First-principles data

[r²SCAN for the defects, against the other code's G0W0 band edges] InNSZn (space group Pca2_1, #29): p-type pinning energy E_pin(p) − E_VBM(G₀W₀) = 1.32 eV, E_CBM(G0W0) − EF at the n-type doping limit = -1.21 eV